Within r²SCAN, MnPdGe (space group Ima2, No. 46) is found to have an E_f of -0.4 eV/atom. NaSrSb (space group P-62m, No. 189) was studied in r²SCAN, where its E_f equals -1.0 eV/atom. Within r²SCAN, Li3Mg2Zn2NbS8 (0 0 1) (space group P-4, No. 81) is found to have a specific surface energy of 0.5 J/m². TeSe5 (space group C2, No. 5) was studied in HSE, where its calculated Eg (direct) equals 1.49 eV and its calculated band gap with SOC equals 1.32 eV.